DFT-r2SCAN predicts that a neutral carbon-site vacancy (site 2 of 3) in BeB2C2 (Pmmn) (calculated in a cell of 40 atoms) has a mean outward shift of the defect site's first shell of neighbours of -0.017 Å and a largest shift of a host atom of 0.083 Å.
HISS predicts that a neutral H interstitial in CuCoCr4S8 (F-43m) (28-atom cell) has a net spin moment of the cell of 27 μB and a largest spin moment on one atom of 3.025 μB.
DFT-PBEsol gives half-Heusler CoNbGe a mean electron effective mass of 0.24 m_e.
DFT-r2SCAN gives Y6N5F (C2/m) a density of states within about 0.4 eV of the Fermi level of 0.204 states/eV per atom.
r2SCAN+rVV10 gives Cu4ScLa (10-10) (P6/mmm) (11.0 Å thick) a density of states within about 0.2 eV of the Fermi level of 0.701 states/eV per atom.
MS-B86bl gives the (010) surface of InGaPSb (Cm) (10.6 Å film) a calculated smallest direct gap of 1.022 eV.
DFT-PBEsol predicts that AlAg2 (010) (P21/m) (10.4 Å thick) has a surface energy of 1.17 J/m2.
DFT-HSE06 predicts that As substituting for O in Rb3WO3F3 (R3) (1 in 9) has a calculated gap between filled and empty levels of 1.345 eV, a net spin moment of the cell of 1 μB and a largest spin moment on one atom of 0.460 μB.
HISS predicts that Ni3CoFe (001) (Cmcm) (5.2 Å thick) (remark: doubtful: the run may have ended in a false, metastable or unconverged electronic or spin state) has a work function of 4.23 eV.
DFT-r2SCAN gives Nb substituting for Al in V3Al (Pm-3n) (25% Nb) a density of states within about 0.4 eV of the Fermi level of 1.199 states/eV per atom.
HSEsol predicts that marcasite-type osmium ditelluride (010) (16.0 Å thick) (remark: doubtful: it includes the strain energy of another functional's geometry) has a surface energy of 1.39 J/m2.
DFT-HSE06 gives a substitutional cadmium impurity at the palladium site in Al4PdIr3La2 (P-4m2) (1 out of 4) a density of states within about 0.4 eV of the Fermi level of 0.539 states/eV per atom.
SCAN+rVV10 gives BiAg5Te6 (C2/m) (remark: doubtful: it includes the strain energy of another functional's geometry) a formation energy of -0.02 eV/atom.
DFT-PBEsol predicts that Ba substituting for Cs in CsYbCl3 (R-3m) (1 in 7) has a substitution energy of 1.66 eV.
DFT-PBEsol predicts that TiHfGe (P-62m) has a bulk modulus of 147 GPa.
DFT-r2SCAN predicts that Al2CuRu (110) (Fm-3m) (4.2 Å thick) has a surface energy of 1.69 J/m2.
DFT-PBEsol gives ZnNiIrSr (11-20) (R3m) (6.3 Å thick) a surface energy of 1.50 J/m2.
DFT-HSE06 gives Li substituting for Si in Lu2SiO5 (P21/c) (1 in 4) a lattice constant a of 9.064 Å, a lattice constant b of 6.753 Å, a lattice constant c of 6.619 Å, a mean distance from the doped site to its 4 nearest neighbours of 1.899 Å and a change in volume per atom of 0.196 %.
AM05 gives Co12HfTiSi8 (P-6m2) (remark: doubtful: it includes the strain energy of another functional's geometry) a formation energy of -0.67 eV/atom.
AM05 predicts that AgLuTe2 (101) (P-421m) (7.7 Å thick) has an ionization energy of 5.22 eV.
DFT-HSE06 predicts that a neutral cadmium-site vacancy (site 1 of 3) in Cd3PbS4 (Pm) (calculated in a cell of 32 atoms) has a calculated widest gap near the Fermi level of 0.757 eV, a calculated gap between filled and empty levels of 0.755 eV, a net spin moment of the cell of 2 μB and a largest spin moment on one atom of 0.606 μB.
DFT-PBEsol gives Mo3Pd2N (P4132) a density of states within about 0.4 eV of the Fermi level of 0.545 states/eV per atom.
vdW-DF-cx predicts that GaInTi6Se (F-43m) (remark: doubtful: it includes the strain energy of another functional's geometry) has an energy of mixing from Ti6Ga2Se and Ti6In2Se in the Fm-3m structure of 5.243 meV/atom.
DFT-r2SCAN gives a neutral phosphorus-site vacancy in glaserite-type LuRb3P2O8 (calculated in a cell of 42 atoms) a largest shift of a host atom of 2.413 Å.
DFT-r2SCAN gives the (110) surface of YScAuAg (F-43m) (4.9 Å film) a work function of 3.35 eV.
DFT-r2SCAN predicts that Ta2LiNaS4 (11-20) (P-3m1) (8.3 Å thick) has a mean distance to the nearest neighbour of 2.474 Å, a distance between the film's outermost nuclei of 7.494 Å and a shortest distance between two atoms of 2.343 Å.
SOGGA gives the (0001) surface of Pt3Al2 (P63/mmc) (13.0 Å film) (remark: doubtful: it includes the strain energy of another functional's geometry) a surface energy of 1.43 J/m2.
PET-MAD-S 1.6 (machine-learned potential) predicts that the (001) surface of Ca3TaN3 (Cmcm) (10.2 Å film) has a surface energy of 0.86 J/m2.
r2SCAN+D3(BJ)-ATM gives NbMo2TiC4 (P-1) a density of states within about 0.4 eV of the Fermi level of 0.287 states/eV per atom.
DFT-r2SCAN predicts that the (10-10) surface of KIBr2 (R-3m) (9.1 Å film) has a surface energy of 0.12 J/m2.
DFT-HSE06 gives a substitutional palladium impurity at the tin site in Sn2Ir (Fm-3m) (1 out of 16) a substitution energy of 0.66 eV.
MS1 gives a neutral palladium-site vacancy in PdRb2F3Br (Amm2) (calculated in a cell of 28 atoms) a net spin moment of the cell of 2.001 μB and a largest spin moment on one atom of 0.510 μB.